Simulation summary

Q: What does r²SCAN give for HfW₃O₈ (Pm) (no spin)?
A: The bulk modulus is 211 GPa.

Q: What does GGA-PBE give for BaMgZn (Pnma)?
A: The bulk modulus is 20 GPa.

Q: What does GGA-PBE give for cubic titanium dioxide (Fm3̄m)?
A: The bulk modulus is 249 GPa.
In the lab, TiO2 (phase not stated) shows a bulk modulus of 214 GPa (adiabatic).

Q: What does GGA-PBE give for LiPdAl2 (Fm-3m)?
A: The bulk modulus is 105 GPa.

Q: What does r2SCAN+rVV10 give for orthorhombic silicon diphosphide (Pnma)?
A: The bulk modulus is 32 GPa.
In the lab, SiP2 (phase not stated) shows a bulk modulus of 128.4 GPa (298 K).

Q: What does r²SCAN give for LuOs₂ (P6₃/mmc)?
A: The bulk modulus is 239 GPa.

Q: What does r²SCAN give for Hf₂TaB₄N (P6₃/mmc)?
A: The bulk modulus is 285 GPa.

Q: What does r²SCAN give for La₃ZnBr₃ (Pm3̄m)?
A: The bulk modulus is 45 GPa.

Q: What does r2SCAN+rVV10 give for Zr₂(CN₂)N₂ (P3̄m1)?
A: The bulk modulus is 174 GPa.

Task: estimate the r²SCAN result for VPdSi (Pnma).
Answer: bulk modulus 160 GPa

Task: estimate the r²SCAN result for lithium molybdate (C2/c).
Answer: bulk modulus 18 GPa

Q: What does r²SCAN give for Nb2CrB6 (P6/mmm) (no spin)?
A: The bulk modulus is 298 GPa.

Q: What does r²SCAN give for EuRuRhP₂ (I4̄m2)?
A: The bulk modulus is 96 GPa.

Task: estimate the r²SCAN result for SrCaBeZnSi₂ (P2₁/m) (no spin).
Answer: bulk modulus 60 GPa

Q: What does r2SCAN+rVV10 give for rubidium dititanate (C2/m)?
A: The bulk modulus is 70 GPa.

Task: estimate the r²SCAN result for YCu3Al4O12 (P-1).
Answer: bulk modulus 227 GPa

Q: What does r²SCAN give for VMoBe₄ (F4̄3m)?
A: The bulk modulus is 185 GPa.

Q: What does r2SCAN+rVV10 give for NaPt₂AlO₆ (C2/m)?
A: The bulk modulus is 72 GPa.

Task: estimate the r2SCAN+rVV10 result for Sr₃Zn₂O₄I₂ (I4/mmm).
Answer: bulk modulus 46 GPa

Task: estimate the r²SCAN result for Ni₄SnGe₂Si (Pm).
Answer: bulk modulus 137 GPa

Task: estimate the r²SCAN result for WReNi₂Ir₂ (P2₁/m).
Answer: bulk modulus 329 GPa

Task: estimate the r²SCAN result for Heusler ScAu₂In.
Answer: bulk modulus 117 GPa

Q: What does r²SCAN give for GaAl₃O₆ (R3)?
A: The bulk modulus is 251 GPa.

Q: What does r²SCAN give for CaRh₂P₂ (I4/mmm)?
A: The bulk modulus is 146 GPa.